Q: What does RPBE//rev-vdW-DF2 give for the Langmuir–Hinshelwood reaction Al(CH3)2* + Ti(N(CH3)2)2Cl2* → Al(CH3)2Cl* + Ti(N(CH3)2)2Cl* on the Al-terminated (110) facet of γ-phase TiAl (remark: this method puts whole depositions too far uphill)?
A: The energy of reaction with all species adsorbed separately is -0.34 eV.

Task: estimate the scalar-relativistic r2SCAN result for an isolated pair of neutral Fe and As atoms (lowest electronic state found, relative to the separate atoms) (remark: not checked against measurements).
Answer: interaction energy at a separation of 2 Å -2.023 eV

Task: estimate the transition-state theory with Eckart tunneling on ωB97M-V//ωB97X-D3(BJ) result for the gas-phase reaction Hf(CH3O)(MeCp)2(CH3) + Si(NH2)4 → Hf(NHSi(NH2)3)(MeCp)2(CH3) + CH3OH (second reactant: a molecular model of an amino group; surface modeled: silicon nitride) (remark: not checked against measurements).
Answer: log10(k_∞/cm³ molecule⁻¹ s⁻¹) at 100 °C -25.2, log10(k_∞/cm³ molecule⁻¹ s⁻¹) at 200 °C -23.4, log10(k_∞/cm³ molecule⁻¹ s⁻¹) at 300 °C -22.2 and log10(k_∞/cm³ molecule⁻¹ s⁻¹) at 400 °C -21.4

Q: What does DD-RSH-CAM give for the point defect Sn_Se in monoclinic arsenic(III) selenide (P21/c, No. 14) (occupying 4e with 2 As neighbours at an average 2.41 Å)?
A: The nearest-neighbour Sn–Se distance, charge state +2 is 2.78 Å, the tin displacement from the lattice site in the +2 charge state is 1.70 Å, the nearest-neighbour Sn–As distance, charge state 0 is 2.78 Å, the tin displacement from the lattice site in the 0 charge state is 0.69 Å, the nearest-neighbour Sn–As distance, charge state -1 is 2.74 Å and the tin displacement from the lattice site in the -1 charge state is 0.24 Å.

Task: estimate the ωB97M-V/C-PCM//B3LYP-D4 with no outer waters result for the aqueous equilibrium [SiO2F2]²⁻ + HF + H2O ⇌ [SiF3(OH)3]²⁻ (remark: not checked against measurements, and ωB97M-V/SMD's mean absolute error on binding constants is 8.1 log units).
Answer: log K_eq at 25 °C 15.2

Task: estimate the LAK on r2SCAN geometries result for an O atom (bonded to 2 In and 2 Zn; 3.67 Å from the defect) (the higher in coupling of 2 such) at interstitial H (charge +1; as a hydroxyl; nearest metals Zn at 2.5 Å, Zn at 2.5 Å, In at 2.8 Å, In at 2.8 Å and Ga at 2.9 Å) in reduced-density amorphous InGaZnO4 (ρ = 5.24 g cm⁻³) (remark: such values missed their lab check; a learned potential made the glass; includes a lasting rearrangement of the glass).
Answer: ¹⁷O quadrupolar coupling constant C_Q 2.66 MHz

Q: What does r2SCAN+rVV10 give for the band of the rock of CH2 bonded to C and N (mixed with the rock of CH3 bonded to C; the lower in wavenumber of 2 such; 2 modes per cell) at the reacting site after the step O-H* + Hf(NEtMe)4 → O-Hf(NEtMe)3* + HNEtMe on hydroxylated α-cristobalite SiO2(101) (single silanols, 4.9 OH/nm²) (1.6 nm² surface cell) (remark: the product may have lower forms)?
A: The portion of the band attributable to the stated motion is 46 %.

Task: estimate the transition-state theory with Eckart tunneling on CCSD(T)//ωB97X-D3(BJ) result for the homogeneous gas reaction B(CH3)3 + H → B(CH2)(CH3)2 + H2 (abstraction by H) (remark: this method's rates of abstraction were about tenfold off measurements).
Answer: log10(k_∞/cm³ molecule⁻¹ s⁻¹) at 100 °C -13.7, log10(k_∞/cm³ molecule⁻¹ s⁻¹) at 200 °C -13.0, log10(k_∞/cm³ molecule⁻¹ s⁻¹) at 300 °C -12.5 and log10(k_∞/cm³ molecule⁻¹ s⁻¹) at 400 °C -12.1

Q: What does HSE06 give for a regular As-As bond near the Al2O3/As-terminated In0.5Ga0.5As(001) interface (1.2 Å into the In0.5Ga0.5As from interface 1, the upper As-terminated (001) face of In0.5Ga0.5As against Al2O3, at a site bonded to 1 As + 1 Ga + 1 In) (remark: one site in one model; shallow levels aren't counted)?
A: The stable charge from the valence band maximum to the conduction band minimum of In0.5Ga0.5As is 0.00 e.

Task: estimate the r2SCAN+rVV10 result for a free-standing (-101) film of 8 cation layers cut from monoclinic (P21/c) ZrO2 (with 2 × (O replaced by 2 F) on each face per 35 Å² cell) (remark: not checked against measurements; the k-mesh can miss a band edge).
Answer: E_ea relative to the bulk conduction-band edge (mean of both sides) 4.41 eV

Task: estimate the RPBE//rev-vdW-DF2 result for C2H2* → CHC* + H* on the Si-terminated NiSi2(111) surface (remark: not checked against measurements).
Answer: energy of reaction with all species adsorbed separately 0.79 eV

Task: estimate the transition-state theory with Eckart tunneling on r2SCAN-D4//ωB97X-D3(BJ) result for the gas-phase abstraction Ru(C2H5)Cp(CO)2 + H → Ru(C2H4)Cp(CO)2 + H2 (remark: not checked against measurements).
Answer: log10(k_∞/cm³ molecule⁻¹ s⁻¹) at 100 °C -9.9, log10(k_∞/cm³ molecule⁻¹ s⁻¹) at 200 °C -10.1, log10(k_∞/cm³ molecule⁻¹ s⁻¹) at 300 °C -10.1 and log10(k_∞/cm³ molecule⁻¹ s⁻¹) at 400 °C -10.2

Q: What does r2SCAN give for a Ga atom (bonded to 4 O; 3.15 Å from the defect) at interstitial H (charge -1; as a hydroxyl; nearest metals In at 2.6 Å, Ga at 2.8 Å, Ga at 2.8 Å, In at 2.9 Å and Ga at 3.0 Å) in a-InGaO (In:Ga = 3:1) (remark: such values missed their lab check; a learned potential made the glass; it may ionize in a larger cell; metals trap two of the electrons, and in HSE06 such forms are almost never as stable as charge +1)?
A: The C_Q (e²qQ/h) of ⁷¹Ga is 22.5 MHz and the electric field gradient asymmetry parameter is 0.84.

Q: What does r2SCAN + transition-state theory with a kT/h prefactor give for O-vacancy defect near the interface between Al2O3 and Al0.25Ga0.75N(0001) (1.1 Å into the amorphous Al2O3 from interface 1, the Ga face, (0001), of Al0.25Ga0.75N against Al2O3, total charge +1, reaction: H in the O vacancy → the vacancy + H on a nearby anion) (remark: one path at one site in one model; not checked against measurements)?
A: The base-10 logarithm of the zero-point-corrected forward rate in s⁻¹ at 125 °C is -18.6 and the base-10 logarithm of the zero-point-corrected forward rate in s⁻¹ at 400 °C is -5.5.

Task: estimate the r2SCAN+rVV10 result for the band of the bend of SiH bonded to three Si (4 modes per cell) at the reacting site before the step Si-H* + HfCp(NMe2)3 → Si-Hf(C5H5)(NMe2)2* + HNMe2 on H–Si(100)(2×1) with one Si–H bond per dimer atom (1.2 nm² surface cell).
Answer: harmonic wavenumber of the lowest mode in the band 612 cm^-1 and maximum harmonic wavenumber among the band's modes 622 cm^-1

Q: What does optB88-vdW//rev-vdW-DF2 give for the formation of MoNF* and F* from MoNF2* on the Mo/N-terminated β-Mo2N(001) slab (remark: the same calculation in rev-vdW-DF2 missed its lab check)?
A: The forward barrier E_a,fwd, referenced to the adsorbed reactant is 0.62 eV.